{"formula": "GeSe (amorphous)", "case": "reaction Ge-Ge + H2S → Ge-SH + H-Ge of one molecule with one Ge-Ge bond, at one 2.72 Å bond picked as typical, with the attacked Ge bonded to 2 Se and 1 Ge, and the leaving Ge to 2 Se and 2 Ge at angles of 114°, 115° and 127° to the bond, before the molecule comes", "xc": "r2SCAN+rVV10", "remark": "a learned potential made the glass", "Bader charge on Ge at the site of attack [e]": 0.58, "partial charge (Bader) on the leaving Ge [e]": 0.46}